First-principles data

At the LAK on r2SCAN geometries level, an O atom (bonded to 2 In and 2 Zn; 3.26 Å from the defect) at an O vacancy holding two H (charge 0; as two H on metals; the missing O was bonded to 2 In and 1 Zn; nearest metals Zn at 1.8 Å, In at 1.9 Å, In at 2.4 Å, In at 3.1 Å and Zn at 3.6 Å) in amorphous In-Zn mixed oxide with a molar In-to-Zn ratio of 1:2 (remark: such values missed their lab check; a learned potential made the glass) shows a C_Q (e²qQ/h) of ¹⁷O of 1.23 MHz. At the r2SCAN level, O_i in a-In-Ga-O (In:Ga = 3:1) (Fermi level at the conduction band edge, relative to ½O₂) (remark: a learned potential made the glass; not checked against measurements, and a related check on crystals missed) shows a σ(E_f) over sites, q = 0 of 0.18 eV. At the r2SCAN-D4//ωB97X-D3(BJ) level, the gas-phase dissociative ionization e⁻ + CoCp(CO)(CNMe) → CoCp(CO) + CNMe⁺ + 2 e⁻ (CNMe: methyl isocyanide) (remark: not checked against measurements; the double hybrid and the other functionals disagree) shows a thermodynamic threshold (T = 0 K) of 12.95 eV. At the rev-vdW-DF2 level, the reaction IrCp(CO)2* + O* → Ir(cyclo[CCHCHCHCH])(CO)2* + OH* on Ir(111) precovered with 7.4 O per nm² (1.61 nm² surface supercell) (remark: this method missed its lab check on clean surfaces' barriers; it binds differently on the clean surface; the clean surface's cell may differ in width) shows a transition-state energy relative to that on the clean surface, both referenced to the gas phase of 2.41 eV.